* zero-bias MIM junction of FE Hf0.5Zr0.5O2(001) (Pca2_1) with Mo(110) on both sides, 8 cation planes thick, ordered alloy, bcc Mo strained to fit the film, abrupt single-domain model, polarization counted from cubic fluorite, with 1 O added for each outermost cation at its top interface: PBEsol with a finer k-mesh on r2SCAN+rVV10 geometries (remark: not checked against measurements) energy difference between polarization states (up minus down) -0.32 J m-2
* a shorted capacitor of wurtzite Al0.67Sc0.33N (0001) between Al(111) electrodes, 8 cation planes thick, ordered alloy with zigzag chains of the rarer cation, fcc Al strained to fit the film, abrupt single-domain model, with 1 N added for each outermost cation at its top interface: PBEsol on r2SCAN+rVV10 geometries (remark: not checked against measurements; an electrode reconstructed) energy difference between polarization states (up minus down) 0.75 J m-2
* shorted TiN/BaTiO3/TiN ferroelectric capacitor (tetragonal P4mm film, all layers (001)-oriented), 16 cation planes thick, ending in TiO2 below and BaO above, rock-salt TiN strained to fit the film, abrupt single-domain model: PBEsol on r2SCAN+rVV10 geometries (remark: not checked against measurements; the electrode is strained by up to 6.1%) energy difference between polarization states (up minus down) 0.89 J m-2
* ferroelectric Pca2_1 Hf0.5Zr0.5O2(001) film sandwiched between Ti-terminated TiN(111) electrodes under short-circuit conditions, 8 cation planes thick, ordered alloy, rock-salt TiN strained to fit the film, abrupt single-domain model, polarization counted from cubic fluorite, with 1/6 O removed for each outermost cation at its top interface: RPBE on r2SCAN+rVV10 geometries (remark: not checked against measurements) energy difference between polarization states (up minus down) 0.08 J m-2
* shorted MIM capacitor with a wurtzite Al0.67Sc0.33N(0001) dielectric and Pt(111) electrodes, 8 cation planes thick, ordered alloy with zigzag chains of the rarer cation, fcc Pt strained to fit the film, abrupt single-domain model, with 1/3 N added for each outermost cation at its top interface: spin-polarized r2SCAN+rVV10 on geometries relaxed without spin (remark: not checked against measurements) energy difference between polarization states (up minus down) -0.37 J m-2
* a shorted capacitor of tetragonal (P4mm) PbTiO3 (001) between RuO2-ended SrRuO3(001) electrodes, 17 cation planes thick, ending in PbO, cubic perovskite SrRuO3 strained to fit the film, abrupt single-domain model, with Ba in place of all the outermost cations at its top interface: PBEsol with a finer k-mesh on r2SCAN+rVV10 geometries (remark: not checked against measurements) energy difference between polarization states (up minus down) -0.04 J m-2
* a shorted capacitor of polar (Pca21) Hf0.5Zr0.5O2 (111) between Ru(0001) electrodes, 6 cation planes thick, ordered alloy, hcp Ru strained to fit the film, abrupt single-domain model, polarization counted from cubic fluorite, with 1/2 O added and 1/2 H added for each outermost cation at its top interface: PBEsol with a finer k-mesh on r2SCAN+rVV10 geometries (remark: not checked against measurements) energy difference between polarization states (up minus down) -0.42 J m-2
* zero-bias MIM junction of FE Hf0.5Zr0.5O2(001) (Pca2_1) with W(110) on both sides, 8 cation planes thick, ordered alloy, bcc W strained to fit the film, abrupt single-domain model, polarization counted from cubic fluorite, with Y in place of all the outermost cations and 1/2 O removed for each outermost cation at its top interface: PBEsol with a finer k-mesh on r2SCAN+rVV10 geometries (remark: not checked against measurements) energy difference between polarization states (up minus down) -0.33 J m-2
* a shorted capacitor of tetragonal (P4mm) PbTiO3 (001) between Pt(001) electrodes, 16 cation planes thick, ending in TiO2 below and PbO above, fcc Pt strained to fit the film, abrupt single-domain model: PBEsol with a finer k-mesh on r2SCAN+rVV10 geometries (remark: not checked against measurements) energy difference between polarization states (up minus down) -0.93 J m-2
* Pca2_1 Hf0.5Zr0.5O2(001) ferroelectric capacitor with Si-terminated CoSi2(001) electrodes under short-circuit boundary conditions, 8 cation planes thick, ordered alloy, fluorite-type CoSi2 strained to fit the film, abrupt single-domain model, polarization counted from cubic fluorite, with 1 O removed for each outermost cation at its top interface: PBEsol with a finer k-mesh on r2SCAN+rVV10 geometries (remark: not checked against measurements; the electrode is strained by up to 5.1%) energy difference between polarization states (up minus down) 0.85 J m-2
* shorted TiC/BaTiO3/TiC ferroelectric capacitor (tetragonal P4mm film, all layers (001)-oriented), 16 cation planes thick, ending in TiO2 below and BaO above, rock-salt TiC strained to fit the film, abrupt single-domain model: PBEsol on r2SCAN+rVV10 geometries (remark: not checked against measurements; the electrode is strained by up to 8.2%) energy difference between polarization states (up minus down) 0.35 J m-2
* tetragonal P4mm BaTiO3(001) slab between two Co-terminated CoAl(001) contacts held at the same potential, 16 cation planes thick, ending in TiO2 below and BaO above, CsCl-type CoAl strained to fit the film, abrupt single-domain model: spin-polarized r2SCAN+rVV10 on geometries relaxed without spin (remark: not checked against measurements) energy difference between polarization states (up minus down) 0.10 J m-2